SiO2 on Si(110), Si dangling bond (backed by three Si, a centre of the Pb family) with P in place of the Si near the interface, 0.8 Å into the Si from interface 2 by r²SCAN (remark: one site in one model; shallow levels aren't counted) -> Fermi-level-independent charge state within the band gap of Si 0.00 e
complex of F with a Si dangling bond (three Si neighbors) in the vicinity of the Si(001)/HfSiO<sub>4</sub> interface, 0.6 Å from the bottom HfSiO<sub>4</sub>/Si(001) interface (interface 2), on the Si side by HISS (remark: one site in one model; shallow levels aren't counted; a lower structure may be missing) -> Fermi-level-independent charge state within the band gap of Si 0.00 e